DFT results

a 4-atom Mg cluster on bare InP(110), lowest flat-lying form / r2SCAN+rVV10 (remark: the flat form isn't level) / shortest Mg-Mg bond length in the cluster: 2.87 Å / nearest-neighbor distance to a surface P atom: 2.46 Å / sum of the Hirshfeld spin moments of the cluster atoms: 0.0 μB / adhesion energy from a single-point free-cluster reference at the supported geometry (positive if bound): 6.06 eV